Calculated properties

When a two-atom system of uncharged Fe and Os in free space (interaction energy as a fraction of the bare internuclear repulsion, lowest state identified) is calculated with scalar-relativistic r²SCAN (remark: not checked against measurements), the screening function at r = 0.3 Å is 0.114, the screening function at r = 0.35 Å is 0.0878, the screening function at r = 0.4 Å is 0.0678, the screening function at r = 0.45 Å is 0.0532, the screening function at r = 0.5 Å is 0.0424 and the screening function at r = 0.6 Å is 0.0274. When a two-atom system of uncharged In and Hf in free space (interaction energy as a fraction of the bare internuclear repulsion, lowest state identified) is calculated with scalar-relativistic r²SCAN (remark: not checked against measurements; lacks spin-orbit coupling, which matters here), the screening function at r = 1.8 Å is 0.000347, the screening function at r = 2 Å is 0.000147, the screening function at r = 2.2 Å is 3.42e-05, the screening function at r = 2.4 Å is -2.99e-05 and the screening function at r = 2.6 Å is -6.7e-05. When a two-atom system of uncharged Al and Rb in free space (interaction energy as a fraction of the bare internuclear repulsion, lowest state identified) is calculated with scalar-relativistic r²SCAN (remark: not checked against measurements), the screening function at r = 1.1 Å is 0.0117, the screening function at r = 1.2 Å is 0.00890, the screening function at r = 1.3 Å is 0.00672, the screening function at r = 1.4 Å is 0.00505, the screening function at r = 1.5 Å is 0.00380 and the screening function at r = 1.6 Å is 0.00287. We ran scalar-relativistic r²SCAN on a two-atom system of uncharged P and Tl in free space (interaction energy as a fraction of the bare internuclear repulsion, lowest state identified) (remark: not checked against measurements) and found that its screening function at r = 0.25 Å is 0.160, its screening function at r = 0.3 Å is 0.123, its screening function at r = 0.35 Å is 0.0972, its screening function at r = 0.4 Å is 0.0775, its screening function at r = 0.45 Å is 0.0621 and its screening function at r = 0.5 Å is 0.0502. We ran scalar-relativistic r²SCAN on a two-atom system of uncharged Sn and Hg in free space (interaction energy as a fraction of the bare internuclear repulsion, lowest state identified) (remark: not checked against measurements) and found that its screening function at r = 0.4 Å is 0.0603, its screening function at r = 0.45 Å is 0.0474, its screening function at r = 0.5 Å is 0.0381, its screening function at r = 0.6 Å is 0.0257, its screening function at r = 0.7 Å is 0.0173 and its screening function at r = 0.8 Å is 0.0118. We ran scalar-relativistic r²SCAN on an isolated pair of neutral Br and W atoms (lowest electronic state found, the interaction energy over the bare nuclei's repulsion) (remark: not checked against measurements) and found that its screening function at r = 0.35 Å is 0.0830, its screening function at r = 0.4 Å is 0.0648, its screening function at r = 0.45 Å is 0.0514, its screening function at r = 0.5 Å is 0.0410, its screening function at r = 0.6 Å is 0.0257 and its screening function at r = 0.7 Å is 0.0167. We ran scalar-relativistic r²SCAN on a two-atom system of uncharged Sb and Hf in free space (interaction energy as a fraction of the bare internuclear repulsion, lowest state identified) (remark: not checked against measurements; lacks spin-orbit coupling, which matters here) and found that its screening function at r = 1.8 Å is 0.000303, its screening function at r = 2 Å is 6.68e-05, its screening function at r = 2.2 Å is -6.02e-05 and its screening function at r = 2.4 Å is -0.000116. When an isolated pair of neutral He and In atoms (lowest electronic state found, the interaction energy over the bare nuclei's repulsion) is calculated with scalar-relativistic r²SCAN (remark: not checked against measurements), the screening function at r = 2.2 Å is 0.000515, the screening function at r = 2.4 Å is 0.000301, the screening function at r = 2.6 Å is 0.000174 and the screening function at r = 2.8 Å is 0.000100. When an isolated pair of neutral He and Os atoms (lowest electronic state found, the interaction energy over the bare nuclei's repulsion) is calculated with scalar-relativistic r²SCAN (remark: not checked against measurements), the screening function at r = 0.1 Å is 0.427, the screening function at r = 0.125 Å is 0.364, the screening function at r = 0.15 Å is 0.312, the screening function at r = 0.2 Å is 0.230, the screening function at r = 0.25 Å is 0.175 and the screening function at r = 0.3 Å is 0.137. We ran scalar-relativistic r²SCAN on a two-atom system of uncharged Li and W in free space (interaction energy as a fraction of the bare internuclear repulsion, lowest state identified) (remark: not checked against measurements) and found that its screening function at r = 0.125 Å is 0.364, its screening function at r = 0.15 Å is 0.311, its screening function at r = 0.2 Å is 0.229, its screening function at r = 0.25 Å is 0.174, its screening function at r = 0.3 Å is 0.136 and its screening function at r = 0.35 Å is 0.108. We ran scalar-relativistic r²SCAN on an isolated pair of neutral As and Pb atoms (lowest electronic state found, the interaction energy over the bare nuclei's repulsion) (remark: not checked against measurements; lacks spin-orbit coupling, which matters here) and found that its screening function at r = 1.8 Å is 0.000199, its screening function at r = 2 Å is -6.9e-06 and its screening function at r = 2.2 Å is -0.000102. When a two-atom system of uncharged Zn and As in free space (interaction energy as a fraction of the bare internuclear repulsion, lowest state identified) is calculated with scalar-relativistic r²SCAN (remark: not checked against measurements), the screening function at r = 1.2 Å is 0.00335, the screening function at r = 1.3 Å is 0.00231, the screening function at r = 1.4 Å is 0.00158, the screening function at r = 1.5 Å is 0.00106, the screening function at r = 1.6 Å is 0.000687 and the screening function at r = 1.8 Å is 0.000244. We ran scalar-relativistic r²SCAN on a two-atom system of uncharged Ta and Tl in free space (interaction energy as a fraction of the bare internuclear repulsion, lowest state identified) (remark: not checked against measurements) and found that its screening function at r = 0.45 Å is 0.0412, its screening function at r = 0.5 Å is 0.0320, its screening function at r = 0.6 Å is 0.0196, its screening function at r = 0.7 Å is 0.0127, its screening function at r = 0.8 Å is 0.00840 and its screening function at r = 0.9 Å is 0.00567.